Calculated properties

* SiO2/HfO2 (amorphous, oxide dipole layer with Ga/Al = 75/25): r²SCAN (remark: a learned potential made the glass) thickness increase 2.04 Å, excess energy per cation over the crystalline oxide 0.319 eV
* amorphous SiO2/HfO2 with an oxide layer of 75% Cs and 25% Rb: r²SCAN (remark: a learned potential made the glass) thickness increase 3.71 Å, excess energy per cation over the crystalline oxide -1.60 eV
* SiO2/HfO2 (amorphous, oxide dipole layer with Ba/Ho = 50/50): r²SCAN (remark: a learned potential made the glass) thickness increase 2.82 Å, excess energy per cation over the crystalline oxide -0.800 eV
* SiO2/HfO2 (amorphous, oxide dipole layer with Ba/Sm = 75/25): r²SCAN (remark: a learned potential made the glass) thickness increase 3.05 Å, excess energy per cation over the crystalline oxide -1.18 eV